Calculated properties

Within DFT (PBE), a (100) film of CsNa2BO3 (about 9 Å thick) is found to have an electron affinity (EA) of 2.3 eV.